Formula; Space group; Functional; Nearest-neighbour Ir–Al distance [Å]; Nearest-neighbour Sr–Al distance [Å]
Sr-Ir-Al compound SrIrAl₃; #74; r²SCAN; 2.43; 3.37